Relaxed structures from a DFT study of these cases:
- an N dangling bond (backed by two Al and one Ga) with added F near the interface of SiO2 on the polar faces of Al0.25Ga0.75N
- an N dangling bond (backed by two Al and one Ga) near the interface of SiO2 on the polar faces of Al0.25Ga0.75N

They can include metastable forms and reference structures, such as a clean host or a free molecule. Learned potentials proposed many of the starting structures, and made any amorphous part.

A periodic cell (Al20FGa59H5N75O73Si33), relaxed in HSE06:
266
Lattice="11.4786 0 0 -0.4415 11.4701 0 0.8757 -0.6175 24.9292" pbc="T T T"
N 8.492 7.184 0.505
N 2.316 8.805 0.461
N 4.6 11.049 0.613
N 9.406 4.162 0.696
N 3.304 5.703 0.746
N 0.167 6.439 0.72
N 5.422 7.923 0.71
N 6.238 4.885 0.76
N 7.786 10.323 0.84
N 1.882 0.406 0.874
N 10.372 1.128 0.918
N 7.223 1.905 0.877
N 1.039 3.379 0.859
N 10.746 9.504 0.931
N 4.135 2.683 0.969
Ga 4.095 9.283 1.24
Ga 6.784 0.081 1.337
Ga 3.74 0.84 1.333
Ga 11.164 4.684 1.346
Ga 8.021 5.404 1.256
Ga 1.928 7.018 1.286
Ga 10.27 7.627 1.314
Ga 7.22 8.515 1.313
Al 1.089 10.052 1.254
Ga 9.012 2.391 1.403
Ga 2.791 3.961 1.44
Al 5.024 6.164 1.395
Al 9.464 10.868 1.433
Al 0.592 1.641 1.457
Ga 5.908 3.164 1.512
N 8.033 5.44 3.249
N 4.104 9.216 3.236
N 1.095 9.968 3.185
N 6.773 0.079 3.297
N 3.723 0.845 3.3
N 0.626 1.633 3.321
N 8.976 2.395 3.348
N 11.172 4.678 3.292
N 5.008 6.21 3.293
N 1.971 7 3.271
N 10.269 7.689 3.267
N 7.16 8.477 3.263
N 9.45 10.782 3.303
N 5.908 3.196 3.423
N 2.809 3.988 3.373
Ga 1.945 0.314 3.874
Ga 10.325 1.115 3.926
Ga 1.031 3.423 3.95
Ga 9.391 4.2 3.926
Al 6.32 4.965 3.929
Al 3.264 5.739 3.919
Ga 0.172 6.459 3.901
Ga 8.498 7.207 3.917
Al 5.423 7.981 3.874
Al 2.379 8.748 3.886
Ga 10.782 9.485 3.869
Ga 7.658 10.267 3.913
Ga 4.575 11.012 3.921
Ga 7.211 1.862 3.966
Ga 4.122 2.645 3.955
N 1.936 0.328 5.82
N 6.326 4.965 5.822
N 3.234 5.748 5.82
N 5.415 8.018 5.783
N 2.401 8.731 5.813
N 10.774 9.503 5.812
N 10.319 1.102 5.86
N 7.192 1.83 5.902
N 4.113 2.64 5.892
N 0.994 3.433 5.879
N 9.441 4.206 5.873
N 0.188 6.439 5.866
N 8.517 7.237 5.863
N 7.624 10.301 5.871
N 4.599 11 5.886
Al 1.93 6.974 6.428
Al 4.142 9.246 6.448
Ga 9.431 10.773 6.446
Al 6.766 0.079 6.481
Ga 3.697 0.831 6.476
Ga 0.616 1.611 6.469
Ga 8.982 2.388 6.453
Ga 5.897 3.178 6.487
Ga 2.78 3.95 6.457
Al 11.183 4.684 6.458
Ga 8.078 5.452 6.522
Ga 5.013 6.24 6.504
Ga 10.302 7.734 6.461
Ga 7.172 8.502 6.501
Ga 1.055 10.023 6.455
N 11.183 4.657 8.339
N 1.932 6.954 8.329
N 6.761 0.1 8.377
N 3.671 0.876 8.431
N 0.649 1.569 8.411
N 8.978 2.376 8.372
N 5.866 3.22 8.441
N 2.81 3.912 8.39
N 10.277 7.764 8.406
N 4.179 9.224 8.362
N 1.066 10.085 8.418
N 9.439 10.759 8.381
N 8.036 5.435 8.471
N 5.062 6.239 8.496
N 7.134 8.476 8.463
Al 4.117 2.669 8.934
Ga 0.117 6.454 8.934
Ga 2.383 8.754 8.913
Al 1.954 0.36 9.039
Ga 10.309 1.093 8.967
Ga 7.209 1.902 9.017
Ga 1.033 3.381 9.033
Ga 9.416 4.156 9.017
Ga 3.279 5.675 9.029
Ga 7.659 10.276 8.999
Ga 4.562 11.033 9.018
Al 6.321 4.944 9.136
Ga 8.513 7.232 9.102
Al 5.423 8.001 9.149
Ga 10.777 9.529 9.073
N 4.087 2.717 10.771
N 2.36 8.681 10.847
N 10.299 1.109 10.868
N 9.434 4.098 10.926
N 0.155 6.481 10.855
N 7.695 10.286 10.914
N 1.988 0.378 10.988
N 7.256 1.909 10.964
N 0.991 3.301 10.976
N 3.204 5.716 11.011
N 8.534 7.237 11.041
N 4.531 11.016 11.007
N 6.314 4.926 11.095
N 5.343 8.074 11.138
N 10.827 9.573 11.071
Al 1.876 6.945 11.163
Ga 6.794 0.108 11.51
Ga 3.796 0.989 11.472
Al 0.547 1.532 11.546
Al 9.023 2.362 11.543
Ga 11.198 4.666 11.517
Ga 9.433 10.826 11.536
Ga 5.822 3.076 11.572
Ga 2.748 3.883 11.643
Ga 1.176 10.042 11.562
Ga 8.162 5.401 11.659
Ga 10.332 7.731 11.732
Ga 7.219 8.537 11.678
Al 3.941 9.328 11.651
Ga 4.973 6.212 11.795
O 5.087 2.01 13.031
O 2.685 9.724 13.103
O 11.714 0.938 13.159
O 9.32 2.131 13.233
H 2.801 3.772 13.166
O 11.386 5.15 13.248
H 10.543 7.846 13.25
O 6.939 -0.073 13.278
O 8.701 5.259 13.373
O 7.53 8.918 13.443
O 4.977 6.062 13.622
O 9.084 11.04 13.716
Si 10.302 1.08 13.941
Si 7.5 10.41 14.026
Si 10.088 5.241 14.183
Si 5.216 2.293 14.639
O 3.284 7.708 14.658
Si 3.007 9.286 14.686
O 6.387 3.435 14.779
O 4.382 10.073 14.915
Si 4.144 6.363 14.966
O 3.743 2.724 15.148
O 10.174 4.002 15.21
O 3.001 5.232 15.229
O 10.098 6.551 15.171
O 5.631 1.034 15.547
O 10.64 1.46 15.472
O 6.923 10.479 15.546
O 1.167 3.233 15.677
Si 2.696 3.755 15.817
O 1.88 9.558 15.813
Si 5.382 10.936 15.844
O 7.76 5.594 15.896
Si 11.08 2.951 15.997
Si 7.131 4.081 16.073
O 5.052 6.569 16.333
Si 8.955 6.67 16.288
O 8.648 8.266 16.522
O 10.921 9.663 16.65
O 8.151 3.017 16.733
O 5.942 4.269 17.159
Si 0.969 9.402 17.163
O 4.908 10.601 17.34
O 2.975 3.805 17.384
Si 9.476 9.396 17.354
O 10.636 3.055 17.562
O 8.609 10.742 17.628
Si 5.596 5.764 17.668
O 9.471 6.18 17.741
O 1.077 7.946 17.912
Si 9.083 2.969 18.067
O 1.437 10.545 18.232
O 6.925 6.279 18.493
Si 3.129 4.621 18.746
O 4.392 5.64 18.727
Si 5.384 -0.433 18.894
O 8.894 1.592 18.864
Si 8.436 5.778 18.92
O 9.88 8.922 18.851
Si 8.48 0.045 18.957
O 1.829 5.554 18.973
O 4.498 0.912 19.108
O 8.594 4.167 19.058
O 6.909 -0.051 19.173
Si 1.385 7.079 19.275
Si 1.693 -0.37 19.759
O 3.384 3.44 19.804
O 4.457 9.747 19.764
O 2.111 1.177 19.963
O 2.617 7.824 20.001
Si 3.588 1.864 20.072
Si 9.96 9.85 20.188
O 11.201 10.871 20.18
O 8.913 6.493 20.281
O 11.581 6.904 20.271
O 8.668 10.797 20.266
Si 3.288 9.117 20.698
O 2.155 10.266 20.802
Si 10.187 7.133 21.053
O 10.039 8.722 21.318
O 4.343 1.907 21.496
O 5.77 -0.245 22.096
O 3.7 8.681 22.208
Si 5.242 1.174 22.595
O 10.089 6.482 22.565
O 1.744 7.21 23.146
O 5.382 4.231 23.23
O 6.124 8.629 23.197
O 11.477 4.315 23.295
O 6.429 1.957 23.375
O 10.221 1.957 23.38
O 8.783 4.121 23.405
O 2.773 4.618 23.413
O 7.404 6.265 23.423
O 1.561 0.833 23.501
Si 2.789 8.337 23.528
Ga 5.954 10.364 23.542
O 10.22 10.46 23.513
O 8.117 -0.55 23.644
O 4.661 6.614 23.575
O 8.699 8.354 23.569
O 4.132 0.674 23.745
Ga 7.028 3.721 23.733
Ga 1.234 5.557 23.689
Si 8.959 6.777 23.685
O 2.11 9.827 23.709
Si 10.216 3.49 23.806
Ga 11.285 0.617 23.859
Si 4.215 5.064 23.874
Si 6.146 7.227 23.865
Si 2.741 -0.077 24.041
Si 8.824 9.887 23.988
F 11.456 8.572 24.461
H 8.054 1.253 24.783
H 1.957 2.757 24.765
H 5.103 2.095 24.885

A periodic cell (Al20FGa59H5N75O73Si33, charge -1, net moment 1 μB), relaxed in HSE06:
266
Lattice="11.4786 0 0 -0.4415 11.4701 0 0.8757 -0.6175 24.9292" pbc="T T T"
N 2.358 8.822 0.489
N 8.429 7.15 0.623
N 4.655 11.064 0.622
N 9.42 4.157 0.717
N 6.24 4.871 0.791
N 3.329 5.711 0.761
N 0.213 6.434 0.762
N 5.435 7.93 0.758
N 1.918 0.416 0.899
N 7.248 1.898 0.909
N 1.058 3.386 0.883
N 7.79 10.305 0.906
N 10.402 1.155 0.985
N 4.147 2.682 0.974
Ga 10.279 7.696 1.143
N 10.803 9.569 1.108
Ga 4.133 9.295 1.244
Ga 3.777 0.84 1.337
Ga 8.023 5.395 1.288
Ga 1.957 7.026 1.302
Al 1.115 10.063 1.281
Ga 6.816 0.078 1.386
Ga 9.034 2.404 1.438
Ga 2.812 3.972 1.444
Ga 11.176 4.699 1.363
Al 5.044 6.171 1.412
Ga 7.222 8.489 1.365
Al 9.499 10.871 1.442
Al 0.627 1.652 1.49
Ga 5.921 3.157 1.527
N 10.294 7.716 3.231
N 1.143 9.988 3.227
N 6.792 0.092 3.338
N 3.75 0.857 3.314
N 11.189 4.689 3.314
N 8.048 5.439 3.286
N 5.027 6.218 3.318
N 2 7.015 3.293
N 7.173 8.489 3.316
N 4.132 9.232 3.258
N 9.454 10.809 3.338
N 0.654 1.645 3.353
N 8.992 2.409 3.384
N 5.925 3.202 3.444
N 2.829 3.998 3.385
Ga 10.801 9.497 3.84
Ga 1.974 0.326 3.891
Ga 10.345 1.127 3.939
Ga 9.41 4.214 3.944
Al 6.337 4.974 3.943
Al 3.282 5.751 3.927
Ga 0.178 6.493 3.873
Ga 8.541 7.223 3.898
Al 5.442 7.99 3.893
Al 2.41 8.76 3.903
Ga 7.68 10.276 3.934
Ga 4.594 11.02 3.939
Ga 7.228 1.874 3.987
Ga 4.139 2.655 3.962
Ga 1.05 3.441 3.959
N 1.956 0.344 5.84
N 6.338 4.975 5.841
N 3.248 5.758 5.833
N 5.428 8.029 5.807
N 2.421 8.743 5.835
N 10.793 9.519 5.813
N 10.336 1.117 5.881
N 7.206 1.842 5.925
N 4.128 2.651 5.906
N 1.011 3.447 5.894
N 9.457 4.217 5.895
N 0.203 6.455 5.865
N 8.538 7.249 5.865
N 7.639 10.315 5.899
N 4.614 11.012 5.909
Al 1.94 6.987 6.426
Ga 9.451 10.782 6.447
Al 6.781 0.09 6.494
Ga 3.713 0.843 6.486
Ga 0.633 1.625 6.474
Ga 8.998 2.4 6.46
Ga 5.911 3.189 6.494
Ga 2.794 3.962 6.458
Al 11.2 4.703 6.454
Ga 8.095 5.47 6.519
Ga 5.025 6.251 6.508
Ga 10.32 7.751 6.451
Ga 7.192 8.51 6.499
Al 4.157 9.259 6.462
Ga 1.068 10.036 6.454
N 11.197 4.672 8.341
N 1.942 6.969 8.335
N 6.771 0.112 8.393
N 3.682 0.889 8.443
N 0.661 1.581 8.422
N 8.987 2.386 8.382
N 2.819 3.924 8.395
N 10.289 7.779 8.408
N 4.19 9.238 8.378
N 1.079 10.101 8.427
N 9.452 10.771 8.391
N 5.876 3.232 8.45
N 8.045 5.45 8.476
N 5.071 6.252 8.505
N 7.145 8.486 8.47
Al 4.125 2.681 8.934
Ga 0.127 6.469 8.928
Ga 2.393 8.769 8.914
Ga 10.322 1.106 8.968
Ga 7.218 1.915 9.02
Ga 1.043 3.393 9.03
Ga 9.427 4.168 9.003
Ga 3.286 5.688 9.023
Ga 7.67 10.286 8.997
Ga 4.57 11.049 9.025
Al 1.967 0.375 9.05
Al 6.328 4.957 9.129
Ga 8.527 7.247 9.099
Al 5.435 8.013 9.149
Ga 10.792 9.543 9.07
N 4.088 2.733 10.768
N 10.304 1.123 10.874
N 9.44 4.108 10.912
N 0.163 6.493 10.854
N 2.367 8.695 10.855
N 7.701 10.296 10.919
N 1.997 0.399 11.003
N 7.255 1.921 10.974
N 0.995 3.312 10.976
N 3.205 5.727 11.005
N 8.544 7.249 11.044
N 4.537 11.031 11.013
N 6.313 4.936 11.091
N 5.35 8.086 11.145
N 10.839 9.588 11.073
Al 1.883 6.96 11.156
Ga 6.799 0.116 11.511
Ga 3.807 1.01 11.507
Al 9.025 2.377 11.541
Ga 11.202 4.677 11.498
Ga 9.442 10.837 11.521
Al 0.551 1.545 11.554
Ga 5.817 3.085 11.559
Ga 2.751 3.897 11.635
Ga 8.162 5.408 11.631
Al 3.949 9.346 11.64
Ga 1.187 10.061 11.576
Ga 10.346 7.746 11.725
Ga 7.226 8.547 11.68
Ga 4.969 6.221 11.78
O 5.014 1.962 13.012
O 2.65 9.789 13.098
O 11.705 0.958 13.173
O 9.308 2.14 13.232
H 2.802 3.786 13.158
O 11.368 5.137 13.238
H 10.567 7.863 13.241
O 6.935 -0.057 13.282
O 8.673 5.203 13.344
O 7.52 8.929 13.451
O 4.927 6.041 13.606
O 9.073 11.049 13.736
Si 10.285 1.088 13.944
Si 7.491 10.422 14.033
Si 10.06 5.231 14.151
O 3.176 7.689 14.539
Si 5.153 2.26 14.618
O 6.34 3.393 14.708
Si 2.974 9.28 14.656
Si 4.052 6.366 14.914
O 4.394 9.988 14.886
O 3.697 2.724 15.149
O 10.034 6.577 15.086
O 10.146 4.028 15.216
O 2.931 5.225 15.214
O 5.548 0.994 15.524
O 10.596 1.471 15.48
O 6.896 10.487 15.55
O 1.119 3.222 15.688
Si 2.644 3.751 15.82
O 7.665 5.638 15.777
O 1.903 9.556 15.831
Si 5.341 10.9 15.828
Si 11.029 2.961 16.006
Si 7.057 4.119 15.981
Si 8.886 6.686 16.196
O 4.932 6.635 16.283
O 8.637 8.284 16.495
O 10.94 9.639 16.609
O 8.078 3.087 16.688
O 5.831 4.312 17.025
Si 0.975 9.384 17.17
Si 9.49 9.407 17.317
O 4.835 10.567 17.315
O 2.908 3.81 17.39
O 10.556 3.069 17.562
Si 5.499 5.795 17.579
O 9.398 6.111 17.611
O 8.638 10.767 17.576
O 1.097 7.925 17.906
Si 8.99 3.006 18.036
O 6.844 6.31 18.349
O 1.413 10.527 18.252
O 4.343 5.649 18.684
O 8.771 1.615 18.8
Si 3.099 4.61 18.758
Si 8.341 5.806 18.802
O 9.912 8.964 18.815
Si 8.463 0.044 18.901
Si 4.916 10.987 18.876
O 8.493 4.201 19.029
O 1.805 5.538 19.033
O 6.901 -0.154 19.106
O 4.512 0.886 19.109
Si 1.338 7.068 19.299
Si 1.691 -0.369 19.777
O 3.426 3.422 19.792
O 4.421 9.708 19.753
O 2.121 1.181 19.946
Si 3.61 1.843 20.079
O 8.776 6.672 20.056
O 2.54 7.827 20.068
O 11.472 6.899 20.195
Si 9.955 9.863 20.172
O 8.681 10.838 20.213
O 11.205 10.875 20.219
Si 3.265 9.112 20.733
O 2.164 10.292 20.826
Si 10.048 7.128 20.949
O 9.987 8.723 21.29
O 4.359 1.86 21.503
O 5.878 -0.243 22.093
O 3.719 8.734 22.242
O 9.778 6.295 22.292
Si 5.276 1.143 22.609
O 5.375 4.205 23.236
O 1.841 7.199 23.164
O 11.447 4.37 23.329
O 6.152 8.629 23.252
O 6.423 1.947 23.417
O 10.336 1.919 23.389
O 8.78 3.968 23.402
O 2.783 4.645 23.436
O 1.599 0.819 23.516
O 7.511 6.256 23.538
Ga 6.086 10.376 23.542
O 8.271 -0.552 23.62
O 4.746 6.608 23.591
Si 2.829 8.349 23.574
O 8.704 8.357 23.574
O 4.17 0.588 23.732
Ga 1.23 5.592 23.735
Si 9.167 6.819 23.719
Si 10.237 3.455 23.822
Ga 7.03 3.743 23.759
O 2.06 9.796 23.767
O 10.405 10.313 23.812
Ga 11.341 0.572 23.938
Si 4.235 5.08 23.882
Si 6.246 7.211 23.9
F 10.917 7.307 24.024
Si 2.761 -0.105 24.067
Si 8.903 9.842 24.075
H 8.084 1.254 24.814
H 1.971 2.765 24.789
H 5.139 2.102 24.891

A periodic cell (Al20FGa59H5N75O73Si33, charge -2), relaxed in HSE06:
266
Lattice="11.4786 0 0 -0.4415 11.4701 0 0.8757 -0.6175 24.9292" pbc="T T T"
N 2.345 8.836 0.491
N 8.437 7.161 0.63
N 4.65 11.065 0.638
N 9.422 4.16 0.729
N 6.242 4.877 0.804
N 3.325 5.716 0.779
N 0.208 6.446 0.777
N 5.435 7.938 0.771
N 1.916 0.405 0.904
N 7.249 1.903 0.916
N 1.053 3.385 0.899
N 7.81 10.315 0.894
N 10.396 1.134 0.979
N 4.148 2.685 0.993
Ga 10.299 7.764 1.158
Ga 8.031 5.41 1.297
Ga 1.948 7.04 1.312
Ga 4.118 9.297 1.254
N 10.804 9.567 1.284
Al 1.057 10.047 1.328
Ga 6.829 0.075 1.381
Ga 3.767 0.838 1.351
Ga 9.042 2.395 1.439
Ga 11.176 4.711 1.376
Al 5.045 6.177 1.422
Ga 7.237 8.501 1.365
Al 0.62 1.639 1.491
Ga 5.924 3.16 1.536
Ga 2.807 3.974 1.457
Al 9.534 10.831 1.479
N 6.784 0.095 3.34
N 3.755 0.868 3.328
N 11.194 4.678 3.329
N 8.041 5.434 3.297
N 5.028 6.218 3.33
N 2.003 7.018 3.308
N 10.281 7.651 3.277
N 7.179 8.492 3.322
N 4.146 9.227 3.271
N 1.218 10.008 3.279
N 0.653 1.639 3.36
N 8.991 2.418 3.389
N 2.829 3.999 3.4
N 9.41 10.846 3.381
N 5.926 3.204 3.454
Ga 10.807 9.492 3.618
Ga 1.983 0.328 3.907
Ga 9.409 4.218 3.945
Al 6.337 4.972 3.948
Al 3.281 5.753 3.933
Ga 0.179 6.483 3.892
Ga 8.54 7.216 3.911
Al 5.452 7.991 3.894
Al 2.427 8.761 3.925
Ga 7.672 10.282 3.947
Ga 4.592 11.021 3.938
Ga 10.339 1.131 3.952
Ga 7.231 1.872 3.984
Ga 4.142 2.658 3.967
Ga 1.049 3.431 3.962
N 3.252 5.755 5.845
N 5.43 8.027 5.814
N 10.794 9.518 5.763
N 1.959 0.352 5.859
N 10.338 1.125 5.898
N 7.207 1.842 5.93
N 4.131 2.651 5.917
N 1.013 3.445 5.902
N 9.457 4.218 5.903
N 6.339 4.972 5.85
N 0.212 6.446 5.888
N 8.53 7.245 5.884
N 2.432 8.734 5.859
N 7.631 10.312 5.916
N 4.614 11.012 5.916
Al 1.944 6.983 6.435
Ga 10.326 7.769 6.413
Ga 1.049 10.028 6.417
Ga 9.466 10.767 6.41
Al 6.781 0.09 6.495
Ga 3.714 0.841 6.488
Ga 0.634 1.625 6.477
Ga 8.998 2.4 6.46
Ga 5.913 3.187 6.493
Ga 2.794 3.959 6.458
Al 11.201 4.7 6.457
Ga 8.097 5.47 6.522
Ga 5.028 6.251 6.507
Ga 7.193 8.509 6.502
Al 4.161 9.258 6.465
N 11.196 4.665 8.348
N 6.77 0.114 8.399
N 0.661 1.582 8.43
N 8.984 2.385 8.387
N 2.82 3.921 8.399
N 1.945 6.964 8.351
N 10.287 7.777 8.395
N 4.195 9.237 8.384
N 1.078 10.1 8.417
N 9.451 10.77 8.38
N 3.685 0.887 8.451
N 5.876 3.231 8.456
N 8.045 5.446 8.485
N 5.073 6.251 8.511
N 7.144 8.484 8.479
Al 4.125 2.679 8.933
Ga 0.119 6.469 8.913
Ga 2.392 8.775 8.897
Al 1.964 0.37 9.037
Ga 10.32 1.101 8.954
Ga 7.217 1.914 9.018
Ga 1.043 3.391 9.029
Ga 9.426 4.165 9.003
Ga 3.291 5.682 9.02
Ga 10.791 9.539 9.043
Ga 7.673 10.285 8.983
Ga 4.572 11.047 9.023
Al 6.329 4.955 9.128
Ga 8.531 7.247 9.089
Al 5.436 8.011 9.15
N 4.087 2.731 10.77
N 0.159 6.491 10.846
N 2.368 8.697 10.845
N 10.303 1.122 10.868
N 9.44 4.105 10.915
N 7.699 10.294 10.914
N 1.994 0.395 10.998
N 7.255 1.919 10.977
N 0.996 3.31 10.98
N 3.206 5.725 11.006
N 8.544 7.246 11.042
N 4.537 11.028 11.015
N 6.312 4.934 11.094
Al 1.882 6.96 11.12
N 5.349 8.083 11.15
N 10.837 9.583 11.059
Ga 6.799 0.114 11.508
Ga 3.802 1.004 11.492
Al 0.549 1.542 11.548
Al 9.025 2.374 11.537
Ga 11.203 4.677 11.491
Ga 9.443 10.832 11.489
Ga 5.816 3.082 11.556
Ga 2.75 3.896 11.634
Ga 8.162 5.406 11.625
Al 3.947 9.343 11.637
Ga 1.181 10.056 11.55
Ga 10.347 7.744 11.714
Ga 7.228 8.545 11.674
Ga 4.967 6.219 11.778
O 5.016 1.957 13.012
O 2.661 9.778 13.097
O 11.704 0.959 13.17
O 9.305 2.136 13.23
H 2.805 3.786 13.159
O 11.365 5.133 13.235
H 10.568 7.864 13.23
O 6.937 -0.06 13.282
O 8.668 5.198 13.343
O 7.52 8.927 13.449
O 4.927 6.037 13.608
O 9.073 11.046 13.751
Si 10.283 1.082 13.939
Si 7.495 10.42 14.031
Si 10.056 5.229 14.145
Si 5.155 2.252 14.615
O 3.175 7.682 14.55
O 6.34 3.386 14.708
Si 2.976 9.274 14.653
Si 4.052 6.359 14.914
O 4.395 9.979 14.894
O 3.698 2.715 15.149
O 10.029 6.576 15.079
O 10.146 4.03 15.216
O 2.932 5.217 15.216
O 5.55 0.988 15.524
O 10.595 1.471 15.476
O 6.897 10.481 15.549
O 1.118 3.217 15.685
Si 2.646 3.742 15.817
O 7.659 5.635 15.771
O 1.899 9.552 15.824
Si 5.344 10.894 15.83
Si 11.027 2.959 16.001
Si 7.057 4.115 15.977
Si 8.883 6.681 16.19
O 4.931 6.626 16.284
O 8.636 8.277 16.499
O 10.937 9.635 16.601
O 8.08 3.085 16.685
O 5.83 4.302 17.023
Si 0.972 9.377 17.164
Si 9.491 9.403 17.317
O 4.845 10.562 17.319
O 2.909 3.798 17.387
O 10.556 3.065 17.559
Si 5.496 5.784 17.579
O 9.396 6.093 17.599
O 8.636 10.762 17.574
O 1.089 7.916 17.897
Si 8.991 3.002 18.033
O 1.413 10.522 18.241
O 6.842 6.3 18.342
O 4.34 5.636 18.682
O 8.771 1.61 18.794
Si 3.095 4.598 18.757
Si 8.34 5.8 18.794
O 9.919 8.967 18.811
Si 8.467 0.037 18.903
Si 4.921 10.975 18.883
O 8.493 4.195 19.027
O 1.8 5.527 19.019
O 6.905 -0.161 19.113
O 4.516 0.873 19.11
Si 1.332 7.058 19.293
O 4.431 9.688 19.748
Si 1.7 -0.381 19.773
O 3.423 3.41 19.787
O 2.129 1.168 19.945
O 8.775 6.682 20.032
O 2.542 7.814 20.047
Si 3.617 1.832 20.086
O 11.466 6.883 20.185
Si 9.963 9.859 20.177
O 8.69 10.835 20.212
O 11.213 10.869 20.211
Si 3.275 9.088 20.733
O 2.176 10.273 20.807
Si 10.042 7.116 20.946
O 9.993 8.71 21.281
O 4.373 1.861 21.499
O 5.844 -0.255 22.12
O 3.731 8.689 22.226
O 9.739 6.28 22.272
Si 5.279 1.151 22.627
O 1.833 7.217 23.164
O 5.358 4.184 23.265
O 11.441 4.388 23.335
O 6.152 8.623 23.255
O 10.349 1.935 23.396
O 6.444 1.951 23.405
O 8.78 3.971 23.415
O 2.772 4.666 23.448
O 1.602 0.839 23.536
O 8.239 -0.555 23.64
O 7.512 6.254 23.551
O 4.757 6.598 23.604
Si 2.824 8.364 23.577
O 8.712 8.357 23.574
Ga 6.064 10.366 23.569
Si 9.179 6.818 23.726
O 2.109 9.835 23.695
O 10.363 10.354 23.655
O 4.164 0.643 23.756
Si 10.241 3.465 23.835
Ga 7.029 3.752 23.776
Ga 1.215 5.618 23.758
Ga 11.339 0.567 23.939
Si 4.228 5.081 23.903
Si 6.251 7.21 23.916
F 10.911 7.252 23.987
Si 2.766 -0.089 24.079
Si 8.908 9.854 24.056
H 8.082 1.259 24.822
H 1.965 2.761 24.805
H 5.123 2.105 24.91
